## wurtzite aluminum nitride, Cr dopant on an Al site, charge -2, spin 5/2, about C3v symmetry, nucleus: Al with 4 N at 1.87 to 1.90 Å, 5.3 Å from the atom with the most spin, mean of 6 alike
PBEsol on HSE06 geometries results
quadrupole coupling eQVzz/h of ²⁷Al: 2.11 MHz
net spin on the atom (in its Voronoi cell): 0.003 electrons

## α-alumina in R-3c, C dopant on an O site adjacent to a C dopant on an O site, charge +1, spin 1/2, about C1 symmetry, nucleus: Al with 5 O at 1.86 to 1.98 Å and 1 C at 2.04 Å, 2.04 Å from the atom with the most spin
PBEsol on HSE06 geometries results
remark: the sign means little, as η is near 1
quadrupole coupling eQVzz/h of ²⁷Al: 3.52 MHz